Calculated properties

the gas-phase reaction Ru(cymene)(chd) → Ru(cymene) + chd (chd: 1,3-cyclohexadiene, cymene: p-cymene) was studied in a collision-limit estimate on CCSD(T)//PBE0-D3(BJ) with Lindemann falloff (remark: not checked against measurements; the products need a change of spin), where its decadic logarithm of the maximum rate coefficient in s⁻¹ at 300 °C in 100 Pa of N2 equals -13.8.

Within r2SCAN ΔSCF on r2SCAN+rVV10 geometries, a Ti atom (bonded to 4 Cl, and to 2 N of the surface) of intact adsorbed TiCl4 on pristine AlN(10-10) (areal coverage of 1.08 per square nanometer) (remark: its lab check passed, but had no case like this; partly dissociated, with a bond stretched by over 18%; its calibration, in a metal, may not carry over; less sure, as electrons probably drifted into a level that the hole pulls down; less sure for a transition metal in a compound) is found to have a Ti 2p3/2 binding energy (referenced to the vacuum level of the adsorbate-free surface, calibrated to one measured line) of 462.23 eV.

An O atom (in a molecule with no bond to the surface; bonded to H and O; accepting an H bond from O) of intact adsorbed H2O2 on α-cristobalite SiO2(101) with 4.9 single silanols per nm² (coverage 0.61 per nm²) was studied in HSE06 ΔSCF on r2SCAN+rVV10 geometries (remark: not checked against measurements; less sure, as electrons probably drifted into a level that the hole pulls down), where its O 1s binding energy shift relative to the O atom bonded to H and O in gas-phase H2O2 equals 0.10 eV.

Within CCSD(T)//ωB97X-D3(BJ), the gas-phase dissociative ionization e⁻ + Mo(CO)(NO) → Mo(NO) + CO⁺ + 2 e⁻ (remark: not checked against measurements; some of this molecule's thresholds have a large triples correction; a ground state's spin is unsure; spin-contaminated) is found to have a thermodynamic threshold (T = 0 K) of 15.24 eV.

Within r2SCAN with semicore states, an In atom (bonded to 6 O at 2.08 to 2.45 Å) in amorphous InGaZnO4 (a-InGaZnO4) (quenched, defect-free, sample ID 3) (remark: such values missed their lab check, which had only other elements; a learned potential made the glass) is found to have a quadrupole coupling constant C_Q of ¹¹⁵In of 247 MHz.

The reaction Si(nPr)Cl3 → SiC3H7* + Cl* + Cl* + Cl* (Si(nPr)Cl3 = trichloro(propyl)silane) on pristine W(110) (surface cell area 1.13 nm², p = 10 Pa) was studied in transition-state theory on optB88-vdW//r2SCAN+rVV10 (remark: r2SCAN+rVV10 missed its lab check on sticking probabilities; a higher saddle may lie on the way; an approximate top, which may be no true saddle; with estimated vibrations), where its log₁₀ of the net reaction rate per surface site (s⁻¹) at 150 °C, side reactions ignored equals 4.2, its log₁₀ of the net reaction rate per surface site (s⁻¹) at 250 °C, side reactions ignored equals 3.5, its log₁₀ of the net reaction rate per surface site (s⁻¹) at 350 °C, side reactions ignored equals 2.8 and its log₁₀ of the net reaction rate per surface site (s⁻¹) at 450 °C, side reactions ignored equals 2.3.

the gas-phase dissociative electron attachment e⁻ + PGMEA → CH3OCH2CH(CH3)OCO⁻ + CH3 (parent molecule: 1-methoxy-2-propyl acetate) was studied in PBE0-D3(BJ)//ωB97X-D3(BJ) (remark: not checked against measurements), where its thermodynamic threshold (T = 0 K) equals 2.68 eV.

Within RPBE//r2SCAN+rVV10, the reaction HF(g) → HF(surface, split or whole) on fluorinated monoclinic ZrO2(001) with 7.5 bridging fluorine atoms per nm², after adsorbing 0.9 HF molecules per nm² (cell area 1.07 nm²) (remark: not checked against measurements) is found to have a mean energy of reaction for building up this coverage from zero of -0.85 eV.

Within RPBE on rescaled r2SCAN geometries, a freestanding 3 nm (010) film of nickel silicide (NiSi) (space group Pnma, no. 62) (18 ML thick) (remark: not checked against measurements) is found to have an energy ΔE above the bulk crystalline phase (T = 0 K) of 0.083 eV per atom and an excess energy per unit nominal surface area at 0 K of 1.64 J/m².

the first transition state in the aqueous cleavage of the Si-Si bond of SiH2(OH)-SiH3 (a cluster model of silicon) by F⁻ (3 further explicit waters, etchant at 1 mol/L, associative path; at this point: Si-F forms) was studied in ωB97M-V/SMD//B3LYP-D4, where its Si-Si Wiberg bond order (bond to the leaving group) equals 0.95, its intrinsic atomic orbital partial charge on the central silicon atom equals 0.89 e, its net atomic charge of the leaving Si from IAO population analysis equals 0.34 e and its Wiberg index for the partially formed Si-F bond equals 0.16.

Within transition-state theory with Eckart tunneling on PBE0-D3(BJ)//ωB97X-D3(BJ), TiF4 + SiCl2 → Ti(SiCl2F)F3 (insertion, gas phase) (remark: the same calculation in ωB97M-V missed its lab check on rates; a lower saddle may exist; may be far slower at low pressure) is found to have a log10(k_∞/cm³ molecule⁻¹ s⁻¹) at 100 °C of -13.8, a log10(k_∞/cm³ molecule⁻¹ s⁻¹) at 200 °C of -13.9, a log10(k_∞/cm³ molecule⁻¹ s⁻¹) at 300 °C of -13.9 and a log10(k_∞/cm³ molecule⁻¹ s⁻¹) at 400 °C of -13.9.

Within ωB97X-D3(BJ), gaseous TaCl4(OMe)⁺ (doublet, cation of: tetrachloro(methoxo)tantalum) is found to have a Hirshfeld charge on Ta of 0.75 e, a lowest Hirshfeld partial charge on any Cl atom of -0.02 e, a highest net charge on an individual chlorine atom from Hirshfeld population analysis of 0.09 e, a Hirshfeld partial charge on the methoxido ligand of 0.12 e, a Hirshfeld spin population on the Ta atom of 0.01 and a lowest Hirshfeld spin population among the chlorine atoms of 0.00.

the Si-Si bond-breaking attack of OH⁻(aq) on the Si(OH)3-SiH2OH cluster model of silicon (associative attack at 1 molar etchant, with 3 more water molecules included explicitly) was studied in r2SCAN-D4/SMD//B3LYP-D4 (remark: this method missed its lab check), where its product-complex free energy at 25 °C, referenced to the free reactants equals -162.8 kJ/mol.

An In atom (bonded to 6 O; 3.83 Å from the defect) at interstitial H (charge +1; as a hydroxyl; nearest metals Zn at 2.4 Å, In at 2.5 Å, Zn at 2.6 Å, In at 2.7 Å and Zn at 2.7 Å) in non-crystalline In-Zn oxide of metal composition In:Zn = 1:1 was studied in r2SCAN (remark: not checked against measurements; a learned potential made the glass; includes a lasting rearrangement of the glass; without the cell's charged background, about 0.2 eV higher per unit of positive charge; with the core hole its sign may differ), where its initial-state ΔBE(In 1s) vs. the In mean in the defect-free film equals -0.03 eV and its initial-state In 1s core-level shift (CLS) from the same atom's binding energy in the pristine structure equals -0.07 eV.

An inhibitor layer of pyrrole (bound by pyrrole → C4H4N* + ½ H2) on bare TiN(100) (1.78 nm² cell) was studied in RPBE//r2SCAN+rVV10 (remark: r2SCAN+rVV10 missed its lab check on layers' densities and losses), where its full-layer coverage, until sites run out or further molecules gain over 0.7 eV less than the first equals 3.9 molecules per nm².

An O atom (bonded to 3 Ga; 3.15 Å from the defect) at an O vacancy (charge 0; the missing O was bonded to 3 Ga; nearest metals Ga at 1.6 Å, Ga at 1.6 Å, Ga at 3.0 Å, Ga at 3.1 Å and Ga at 3.8 Å) in amorphous Ga2O3 (a-Ga2O3) was studied in LAK on r2SCAN geometries (remark: such values missed their lab check; a learned potential made the glass), where its ¹⁷O NMR quadrupolar coupling parameter C_Q equals 5.60 MHz.

dissociative ionization of gaseous Co(CO)2(NO)(OH2) to Co(CO)2(OH2)⁺ + NO + 2e⁻ by electron impact was studied in r2SCAN-D4//ωB97X-D3(BJ) (remark: not checked against measurements), where its thermodynamic threshold (T = 0 K) equals 8.99 eV.

A Si interstitial defect in c-BN (using elemental reference phases for the atomic chemical potentials) was studied in r2SCAN with HSE06 band edges (remark: a lower state may be missing; the guest may have taken a host atom's site; an unsure finite-size correction; not checked against measurements), where its midgap formation energy equals 13.34 eV and its q minimizing the formation energy E_f(q) at E_F = E_g/2 above the VBM equals 2 e.

an Cu adatom at a close-packed step on Cu(100) with Ru at alternate step-edge sites was studied in transition-state theory on r2SCAN+rVV10 with PBEsol's prefactor (remark: this method missed its lab check on barriers; the added element's arrangement is assumed), where its downhill hop rate across the step edge, per path, 25 °C equals 0.34 s⁻¹, its downhill hop rate across the step edge, per path, 100 °C equals 140 s⁻¹, its downhill hop rate across the step edge, per path, 250 °C equals 140000 s⁻¹ and its downhill hop rate across the step edge, per path, 400 °C equals 6.2e+06 s⁻¹.

Within r2SCAN+rVV10, the reaction Br* + H* → HBr(g) (recombinative desorption) at two bonded surface atoms (Si-Br and C-H) on otherwise H-covered 4H-SiC(11-20) (surface supercell of 1.07 nm²) (remark: the saddle may be that of another motion) is found to have a zero-point correction to the activation barrier of -0.15 eV.

the AlH(acac) adsorbate on Ru(0001) (acac: acetylacetonate) was studied in RPBE//rev-vdW-DF2 (remark: the same calculation in rev-vdW-DF2 missed its lab check), where its E_form using solid Al and CH4, H2O and H2 gases as references equals 3.48 eV.

pyridine adsorbed on bare β-Mo2N(001) (not dissociated, surface concentration 0.69E14 cm-2) was studied in r2SCAN+rVV10 (remark: the surface is metastable, as it has a lower form), where its surface deformation energy equals 0.75 eV, its adsorbate strain energy (distortion/interaction analysis) equals 1.60 eV, its adsorbate-surface interaction energy E_int at the adsorbed geometry equals -5.40 eV and its non-local van der Waals contribution to the adsorption energy equals -0.63 eV.

Within HSE06 (partly with r2SCAN force constants) + T-matrix and Boltzmann transport, W at the Al position in zincblende AlAs (defect conc. 1E20/cm3, q = +1, 2 unpaired e⁻, excl. free-carrier scattering) (remark: the same calculation in r2SCAN missed its lab check on dopants that give free carriers; the defect's scattering is probably a little low; leaves out scattering by the defect's spin or reorientation) is found to have a lattice thermal conductivity κ_L at 200 K of 39.4 W/m·K, a lattice thermal conductivity κ_L at 400 K of 24.7 W/m·K and a lattice thermal conductivity κ_L at 600 K of 18.4 W/m·K.

gaseous PhCHO (name: benzaldehyde) was studied in ωB97X-D3(BJ), where its E_ZPE equals 3.026 eV.